Formula, Case, Functional, Remark, Result
melt-quenched amorphous InGaZnO4 (quench rate 270 K/ps), "O atom (bonded to 1 In and 2 Ga; 3.91 Å from the defect) at interstitial H (charge +1; as a hydroxyl; nearest metals Ga at 2.5 Å, In at 2.7 Å, Zn at 3.0 Å, In at 3.2 Å and Ga at 3.6 Å)", r²SCAN, such values missed their lab check; a learned potential made the glass, C_Q(¹⁷O) 4.89 MHz; asymmetry parameter η of the electric field gradient tensor 0.54
amorphous In-Ga-Zn-O (In:Ga:Zn = 2:1:2), "O atom (bonded to 2 Ga and 2 Zn; to 2 Ga and 1 Zn without the defect; 3.02 Å from the defect) at interstitial H (charge -1; as a hydroxyl; nearest metals Ga at 2.4 Å, Zn at 2.4 Å, Zn at 2.6 Å, Zn at 2.7 Å and Zn at 2.9 Å)", HSE06 on r2SCAN geometries, "such values missed their lab check; a learned potential made the glass; metals trap two of the electrons, and in HSE06 such forms are almost never as stable as charge +1; includes a lasting rearrangement of the glass", C_Q(¹⁷O) 4.12 MHz